Computed values

Q: What does HSE06 hybrid DFT give for HfTi5Rh8In2 intermetallic [P2/m]?
A: The density of states N(E) averaged over approximately E_F ± 0.4 eV is 0.511 states/eV per atom.